## MnV5Cr2 (I4/mmm, #139)
HSE06 results
DOS within ~0.2 eV of EF: 0.836 states/eV per atom

## Nb3CoNi2Si3 (P3m1, #156), with the lattice vectors of Hf3CoNi2Si3
LAK results
remark: doubtful: the average over energy may be far from the value at the Fermi level itself, and can even change the other way
DOS within ~0.2 eV of EF: 0.439 states/eV per atom

## C15 TaCo2
OFR2 results
DOS within ~0.2 eV of EF: 1.300 states/eV per atom
spin polarization ratio near the Fermi energy: -25.38 %
largest on-site spin moment: 0.360 Bohr magnetons

## Ta8Ge (I4/mmm, #139), with the lattice vectors of Ta8Sn
PBEsol results
DOS within ~0.2 eV of EF: 1.009 states/eV per atom